| Compound | Space group | System | Method | Remark | Result |
|---|---|---|---|---|---|
| CoCu$_3$ (001) surface | C2/c, No. 15 | 7.0 Å thick layer | GGA-PBEsol | - | net magnetic moment 0.4 μB per atom |
| nickel monoboride (NiB) | Cmcm, No. 63 | (100) surface plane, 5.8 Å thick layer | BLYP | - | work function 4.6 eV |
| K2CaC2O6 | R-3m | Al substituting for C, 12.5% Al | HSE | - | theoretical widest gap near the Fermi level 5.128 eV; theoretical gap between filled and empty levels 0.468 eV; net spin moment of the cell 0.997 μB; largest spin moment on one atom 0.252 μB |
| In3GaGeTe5 | C2 | As substituting for Te (site 5 of 5), 1 in 15 | rev-vdW-DF2 | - | density of states within about 0.4 eV of the Fermi level 0.390 states/eV per atom |
| In$_6$Ga$_2$PAs$_7$ | Pm, No. 6 | point defect Zn$_\text{Ga}$ (next to 3 As and 1 P), 1 out of 4 | DFT-LDA | - | theoretical gap between filled and empty levels 0.000 eV |
| Al$_3$BAs$_4$ | P3m1, No. 156 | - | GGA-PBE | doubtful: the gap is so narrow that the bands may be crossed or inverted | theoretical band gap 0.1 eV |
| hexagonal Ge2Sb2Te5 | P-3m1 | Pb substituting for Sb, 1 in 8 | optB88-vdW | doubtful: it includes the strain energy of another functional's geometry | substitution energy -0.5 eV |
| GaAl2PAs2 | Imm2 | (010) surface, 12.0 Å film | HSE | - | theoretical smallest direct gap 2.344 eV |